Calculated properties

| Formula | Space group | Method | Magnetic moment [μB per atom] |
|---|---|---|---|
| BeCO3 | Cc | PBE0 | 0.0 |
| NaV2O4 | Pnma | r2SCAN+U | 0.4 |
| Ta5Cu3Si5 | Cm | DFT-PBE | 0.0 |
| orthorhombic SLAO (SrLaAlO4) | Cmcm, orthorhombic | DFT-r2SCAN | 0.0 |
| L12 CuAu3 | - | DFT-r2SCAN | 0.0 |
| trigonal Tl2Sr2SnS4 | P-3m1, trigonal | r2SCAN+rVV10 | 0.0 |
| cubic Si3P2H6 | I2_13, cubic | DFT-r2SCAN | 0.0 |
| monoclinic Al(SO4)(OH) | C2/c, monoclinic | DFT-PBE | 0.0 |
| tetragonal ZnGe2P2 | I4_1/amd, tetragonal | DFT-r2SCAN | 0.0 |
| LuBiCl3F3 | P-6 | DFT-HSE06 | 0.0 |
| orthorhombic CsBaPS4 | Pnma, orthorhombic | r2SCAN+rVV10 | 0.0 |
| Si | P43212 | LAK | 0.0 |
| triclinic FeReF6 | P-1, triclinic | r2SCAN+U | 0.1 |
| Ca2PdSn | Fm-3m | DFT-PBE | 0.0 |
| SiP2O7 | R-3 | DFT-r2SCAN | 0.0 |
| Cr2CCl2 | P-3m1 | DFT-r2SCAN | 0.0 |